With LDA, we obtain for a neutral Pt interstitial in YPtAu2 (I-4m2) (36-atom cell, from the pure elements) (remark: doubtful: it includes the strain energy of another functional's geometry) a defect formation enthalpy ΔHf of 1.08 eV.
Calculations on a neutral Lu vacancy in SnRhLu (No. 157) (27-atom cell, from the pure elements) with HSE06 (remark: doubtful: it includes the strain energy of another functional's geometry) yield a defect formation enthalpy ΔHf of 3.92 eV.
Calculations on neutral Bi on the Ni site (site 3 of 3) in Bi₈Ni₃Y₄ (No. 115) (30-atom cell, from the pure elements) with PBEsol (remark: doubtful) yield a defect formation enthalpy ΔHf of 2.19 eV.
Calculations on a neutral O vacancy in FrHO (Cmc21) (36-atom cell, from the pure elements) with r2SCAN (remark: doubtful: it includes the strain energy of another functional's geometry) yield a defect formation enthalpy ΔHf of 3.88 eV.